Simulation summary

substitutional Ti on the Ta site in amorphous Ta₅₀C₂₅N₂₅ (mean over sites) was studied in PBEsol on r2SCAN geometries (remark: not checked against measurements; a learned potential made the glass), where its substitution energy relative to bulk Ti and bulk Ta equals -0.77 eV.